First-principles data

When an Al atom (bonded to 2 C and Cl, and to O of the surface) of intact adsorbed AlMe2Cl on β-Si3N4(0001) with 6.0 OH and 6.0 NH per nm² (coverage 0.67 per nm²) is calculated with r²SCAN+rVV10 (remark: the surface is metastable, as it has a lower form; a bond of the surface opens), the bond length d(Al-C) is 1.96 angstrom, the bond length d(Al-Cl) is 2.27 angstrom, the d(Al–O_surf) is 1.82 angstrom and the height above the topmost non-hydrogen atom of the adsorbate-free surface is 1.7 angstrom.